DFT results

crystal	space group	case	theory	remark	result
bilayer of GaSe-type GaInS2 (S-Ga-In-S from the bottom) on HfSe2 in AbC BaaB stacking	-	registry given bottom first, anions in caps, strained to a shared lattice constant a	optB86b-vdW	not checked against measurements	change in electrostatic potential from the bottom vacuum to the top vacuum -413.7 mV; interlayer shear mode frequency in the rigid-layer approximation 12.3 1/cm; rigid-layer compressional mode frequency 27.1 1/cm
La2Si2O7 (amorphous)	-	one triplet O2 molecule, TS at the bottleneck of a single cell, center 1.36 Å from the nearest atom of the guest-free glass, closest contact d(O···O) = 2.51 Å	r2SCAN+rVV10	a learned potential made the glass; bonds of the glass change; the search can miss sites where the gas takes an electron or reacts; a lower path may be missing	net molecular charge (Bader) -0.26 e; on-molecule spin as a fraction of the free-molecule spin (S/S_free) 0.85; length of the intramolecular bond (r_intra) 1.257 Å; max. atomic displ. (host atoms) 2.03 Å; strain energy E_strain of the host glass 1.60 eV; deformation energy E_def remaining after guest removal 0.95 eV
cubic indium oxide	-	Mg(In)–N(O) complex, charge +1, spin 1/2, on the In site with 6 O at a mean 2.19 Å, about C1 symmetry, nucleus: Mg with 5 O at 2.02 to 2.12 Å and 1 N at 2.34 Å, part of the defect, 2.34 Å from the atom with the most spin	HSE06 hybrid DFT	the isotropic part lacks core polarization	isotropic part of the ²⁵Mg hyperfine tensor 4.84 MHz; ²⁵Mg axial hyperfine parameter b (A∥ = a + 2b) -0.31 MHz
bulk ZrF4	C2/c	etch reaction ZrF4(s) + 2 N2H4(g) → ZrF4(N2H4)2(g)	HSE06-D3(BJ)//r2SCAN+rVV10	only r2SCAN+rVV10 has a lab check's verdict	total reaction energy per atom removed 0.23 eV
a-InGaZnO4 obtained at a quenching rate of 3 K ps⁻¹	-	O atom (bonded to 1 In, 2 Ga and 1 Zn; 3.14 Å from the defect) at an O vacancy (charge +2; the missing O was bonded to 1 In and 1 Ga; nearest metals In at 2.3 Å, Zn at 2.9 Å, Ga at 3.1 Å, In at 3.2 Å and In at 3.3 Å)	r2SCAN meta-GGA	not checked against measurements; a learned potential made the glass; includes a lasting rearrangement of the glass; without the cell's charged background, about 0.2 eV higher per unit of positive charge; with the core hole its sign may differ	initial-state O 1s core-level binding energy shift relative to the O average in the defect-free film 0.68 eV; initial-state O 1s core-level binding energy shift relative to the same atom in the defect-free structure 0.04 eV
O diffusion along the (11-21)[1-100] symmetric tilt grain boundary in hcp Ti	-	-	r2SCAN meta-GGA	this method missed its lab check	barrier to interstitial diffusion of O along [1-100] 1.76 eV; barrier to interstitial diffusion of O along [11-2-6] 1.76 eV
AlN:Ca,Hf (16.7 and 16.7 cat%, respectively), layered hexagonal structure with the layers fixed flat	-	epitaxially strained to the (0001) plane of the wurtzite phase at +3% biaxial strain, single Al32Ca8Hf8N48 SQS	DFT (PBEsol)	not checked against measurements	energy difference from the wurtzite film, E − E_film(wurtzite) 114.4 meV per formula unit
gas-phase dissociative ionization e⁻ + LaCp2Br → LaCpBr⁺ + Cp + 2 e⁻	-	-	ωB97M-V//ωB97X-D3(BJ)	not checked against measurements	0 K thermochemical threshold energy 9.64 eV